Task: estimate the r2SCAN result for a (10$\bar{1}$0) slab of hexagonal Y$_{6}$AlTe$_{2}$ [P$\bar{6}$2m] (film thickness 14.2 Å).
Answer: density of states within about 0.2 eV of the Fermi level 1.065 states/eV per atom